Simulation summary

With PBEsol, we obtain for B11 ZrAg (space group P4/nmm) (-1.5% biaxial strain in the (100) plane) a lowest optical phonon at the zone centre (negative if imaginary) of 128.6 cm⁻¹.